{"compound": "gas-phase reaction AlMe3 + HF → AlMe2F + CH4", "method": "r²SCAN-D4//PBE0-D3(BJ)", "ΔH(298 K) of reaction [kJ mol⁻¹]": -201.0}
{"compound": "NH3(a) → NH2(a) + H(a) on the Ir(111) surface with a preadsorbed fluorine density of 7.8 atoms/nm²", "system": "1.03 nm² cell", "method": "r²SCAN+rVV10//rev-vdW-DF2", "remark": "not checked against measurements", "reaction energy at infinite separation of the adsorbed species [eV]": 1.25}
{"compound": "4H-silicon carbide", "system": "substitutional Hf on the Si site, 4H polytype, quasi-cubic (k) Si site, neutral", "method": "PBEsol (partly with r²SCAN force constants) + T-matrix", "remark": "not checked against measurements; from a small supercell, whose images affect the defect strongly", "resonance frequency for phonon scattering [THz]": 3.1}
{"compound": "Langmuir–Hinshelwood step MoO2F2* + H* → MoO2F* + HF* on the (110) surface of Mo precovered with 10.7 H per nm²", "system": "1.12 nm² cell", "method": "RPBE//rev-vdW-DF2", "remark": "the barrier may be too high, as the path starts above the reactants' lowest state; only an estimate, as no saddle converged", "activation energy E_a (reference: reactants adsorbed separately) [eV]": 2.07}
{"compound": "InGaZnO4 in the amorphous state", "system": "O atom (bonded to 1 In, 1 Ga and 1 Zn; to 1 In, 1 Ga and 2 Zn without the defect; 3.60 Å from the defect) at an O vacancy holding one H (charge +1; as H on metal; the missing O was bonded to 1 Ga and 2 Zn; nearest metals Zn at 1.9 Å, Zn at 2.1 Å, Ga at 2.1 Å, Zn at 2.8 Å and In at 3.3 Å)", "method": "r2SCAN", "remark": "such values missed their lab check; a learned potential made the glass; includes a lasting rearrangement of the glass", "¹⁷O quadrupolar coupling constant C_Q [MHz]": 5.57, "asymmetry parameter of the nuclear quadrupole interaction": 0.17}
{"compound": "titanium carbide", "space_group": "Fm-3m", "system": "γ-line for a rigid shift of 1/2[1-10] on the (110) plane, under 3% tensile strain along the plane's normal, counting the work against that constant stress", "method": "r2SCAN", "Burgers vector magnitude of the slip [Å]": 3.060}
{"compound": "the gas-phase ion-pair formation e⁻ + GaMe2(NMe2) → GaMe2⁺ + NMe2⁻ + e⁻", "method": "ωB97M-V//ωB97X-D3(BJ)", "remark": "not checked against measurements", "thermochemical onset at 0 K [eV]": 8.82}
{"compound": "Cu2O(100) with bridging OH at an areal density of 5.6/nm², standing in for copper's native oxide", "system": "reaction O-H* + MoF6 → O-MoF5* + HF, 1.43 nm² cell", "method": "rev-vdW-DF2//r²SCAN+rVV10", "remark": "not checked against measurements; a structure isn't fully relaxed", "energy of the separated products relative to the separated reactants [eV]": -1.03, "gaseous product desorption energy [eV]": 0.51}
{"compound": "TiAl3", "space_group": "I4/mmm", "system": "neutral Al vacancy, rich limits set by the pure elements or spontaneous vacancies, ignoring other compounds", "method": "r2SCAN", "remark": "not checked against measurements", "formation energy in the Ti-rich limit [eV]": 1.97, "formation energy in the Al-rich limit [eV]": 2.54}
{"compound": "amorphous phase of In-Ga-Zn-O with 3:2:1 cation stoichiometry", "system": "O atom (bonded to 2 In and 1 Ga at 1.78 to 2.30 Å), defect-free, quenched sample 2", "method": "r2SCAN", "remark": "such values missed their lab check; a learned potential made the glass", "¹⁷O quadrupolar coupling constant C_Q [MHz]": 4.82, "asymmetry parameter of the nuclear quadrupole interaction": 0.47}
{"compound": "α-cristobalite SiO2(101) with 4.9 single silanols per nm²", "system": "O atom (in a molecule with no bond to the surface; bonded to C; accepting 2 H bonds from O) of intact adsorbed HCOOH, coverage 0.61 per nm²", "method": "PBEsol ΔSCF on r²SCAN+rVV10 geometries", "remark": "not checked against measurements", "ΔBE(O 1s) vs. O bonded to C in HCOOH(g) [eV]": -0.19}
{"compound": "bare Cu(111) versus amorphous SiO2 with 4.1 OH per nm²", "system": "initial uptake of (cyclopentadienyl)trimethoxohafnium after the inhibitor (dimethylamino)trimethylsilane (100 Pa; a full layer wherever it stays), precursor at 10 Pa", "method": "transition-state theory on optB88-vdW//r²SCAN+rVV10 (no better than guessing on published processes)", "remark": "r2SCAN+rVV10 missed its lab check on sticking probabilities; first steps on ideal surfaces, not a film's selectivity; one patch of a glass that a learned potential made; the limits are for a further step that takes 1 s or no time; the slab has a lower form; this approach missed its lab check on selectivity; uptake on SiO2 is rough", "lower limit of log_10[R_uptake(Cu(111))/R_uptake(SiO2)] at 150 °C": 11.4, "lower limit of log_10[R_uptake(Cu(111))/R_uptake(SiO2)] at 250 °C": 7.6, "upper bound of log_10(r_Cu(111)/r_SiO2), r = uptake rate, at 150 °C": 13.0, "upper bound of log_10(r_Cu(111)/r_SiO2), r = uptake rate, at 250 °C": 11.1}
{"compound": "HNMe2 adsorbed on hydroxylated monoclinic HfO2(-111), with 2.3 terminal OH, 2.3 bridging OH and 2.3 H2O per nm²", "system": "coverage 0.76 per nm², intact", "method": "r²SCAN+rVV10", "remark": "not checked against measurements", "E_slab+ads − E_slab − E_ads,free [eV]": -1.29}
{"compound": "hydroxylated monoclinic ZrO2(-111) with 4.5 bridging OH/nm²", "system": "reaction (O)2Zr(NEtMe)2* + H2O → (O)2Zr(NEtMe)(OH)* + HNEtMe (co-reactant's ligand exchange; following O-H* + Zr(NEtMe)4 → O-Zr(NEtMe)3* + HNEtMe and then O-H* + O-Zr(NEtMe)3* → (O)2Zr(NEtMe)2* + HNEtMe; the grafted Zr is bonded to four O of the surface), 1.33 nm² cell", "method": "r²SCAN+rVV10", "remark": "this method missed its lab check on barriers; the reference surface relaxed to a lower form", "activation energy from an intermediate [eV]": 0.24, "apparent activation energy (TS relative to the separated reactants) [eV]": -1.25, "ΔE‡_rev (referenced to an intermediate) [eV]": 0.28, "overall activation energy, largest rise from any state to a later one, with desorption included [eV]": 2.19}
{"compound": "aqueous cleavage of the Si-O bond of Si(CH=CH2)(OH)2-OSiH3 (a cluster model of a low-k film or a silane's monolayer) by water (helped by H3PO4)", "system": "3 further explicit waters, etchant at 1 mol/L, associative path", "method": "ωB97M-V/SMD//B3LYP-D4", "remark": "this method missed its lab check", "electronic complexation energy (reactant complex minus separated reactants) [kJ mol⁻¹]": -50.0, "electronic energy ΔE of the first TS (formation of the silicon-oxygen bond) with the isolated reactants as zero [kJ mol⁻¹]": -3.9, "electronic energy of the first intermediate (adduct) relative to the separated reactants [kJ mol⁻¹]": -4.9, "electronic energy change from the isolated reactants to transition state 2 (hydrogen transfer) [kJ mol⁻¹]": 9.5, "relative electronic energy of the second intermediate (adduct, separated reactants set to zero) [kJ mol⁻¹]": 13.0, "E_el(TS3, Si–O breaking and H transfer) − E_el(separated reactants) [kJ mol⁻¹]": 16.5}
{"compound": "an adatom of Hf on free-standing monolayer InSe", "method": "r²SCAN+rVV10", "remark": "the same atoms are lower as another defect; not checked against measurements", "formation enthalpy of the neutral defect relative to hcp Hf [eV]": 2.00}